orthorhombic PdS2 in Pbca, sheet, 1 layer
functional: PET-OMAD-S (machine-learned potential)
remark: doubtful: it includes the strain energy of another functional's geometry
ΔH_f: -0.3 eV per atom

In2TeS in Pmn2_1, no. 31
functional: LAK
remark: doubtful: it includes the strain energy of another functional's geometry
ΔH_f: -0.5 eV per atom